First-principles data

bilayer of H-WSTe (S-W-Te from the bottom) in AbA BcB stacking, sites labeled bottom to top, uppercase for anions and lowercase for cations / DFT (LDA) (remark: not checked against measurements) / calculated band gap: 0.2 eV
Mn substituting for Si at the Σ5 (210)[001] symmetric tilt grain boundary in fluorite NiSi2, solute on the Si site 1.9 Å away from the interface plane, boundary area of 1.30 nm² per solute atom / DFT-r2SCAN (remark: not checked against measurements) / segregation energy from a substitutional site in bulk NiSi2 (negative if bound): 0.03 eV